{"formula": "surface-bound Mo(HI)NI3 on (001)-oriented, Mo/N-terminated beta-phase Mo2N", "xc": "rev-vdW-DF2", "remark": "a bond is so stretched that an adsorbate may be little more than its pieces; close to its periodic image, so may depend on the cell's size; some starts fell apart, so it may be short-lived", "intramolecular Mo–N bond length of the adsorbed species [Å]": 1.76}